formula & system & theory & ΔE_sub [eV] \\
\hline
pyrite-type palladium diselenide & Sn substituting for Pd (SnPd), 1 in 8 & r²SCAN & 0.7 \\